Computed values

Ta2Ru (space group P-3m1) by r²SCAN -> second-order elastic constant C11 391 GPa, second-order elastic constant C12 172 GPa, second-order elastic constant C13 189 GPa, second-order elastic constant C33 372 GPa, second-order elastic constant C44 134 GPa, second-order elastic constant C14 30.7 GPa
La2IrGa2 (space group C2/m, no. 12) by r²SCAN -> second-order elastic constant C11 93.1 GPa, second-order elastic constant C12 59.6 GPa, second-order elastic constant C13 44.8 GPa, second-order elastic constant C22 86.9 GPa, second-order elastic constant C23 66.8 GPa, second-order elastic constant C33 102 GPa
wadsleyite (Mg2SiO4) (space group Imma) by r²SCAN -> second-order elastic constant C11 371 GPa, second-order elastic constant C12 72.0 GPa, second-order elastic constant C13 98.9 GPa, second-order elastic constant C22 371 GPa, second-order elastic constant C23 101 GPa, second-order elastic constant C33 272 GPa
YMg5Pt6 (space group P2/m, no. 10) by r²SCAN -> second-order elastic constant C46 10.6 GPa
AuTe2S (space group P-1, no. 2) by r2SCAN+rVV10 -> second-order elastic constant C24 4.9 GPa, second-order elastic constant C25 10.6 GPa, second-order elastic constant C26 -7.6 GPa, second-order elastic constant C34 -3.0 GPa, second-order elastic constant C35 1.8 GPa, second-order elastic constant C36 -0.6 GPa
(2,2'-bipyridine)tetrachloroplatinum(IV) (space group P-1, no. 2) by r2SCAN+rVV10 -> second-order elastic constant C24 0.9 GPa, second-order elastic constant C25 -4.5 GPa, second-order elastic constant C26 -5.7 GPa, second-order elastic constant C34 4.9 GPa, second-order elastic constant C35 -0.3 GPa, second-order elastic constant C36 1.8 GPa
Ag2ZnGa (space group Imm2, no. 44) by r²SCAN -> second-order elastic constant C11 135 GPa, second-order elastic constant C12 73.7 GPa, second-order elastic constant C13 71.9 GPa, second-order elastic constant C22 162 GPa, second-order elastic constant C23 73.2 GPa, second-order elastic constant C33 136 GPa
rubidium molybdate (space group C2/m, no. 12) by r²SCAN -> second-order elastic constant C46 1.2 GPa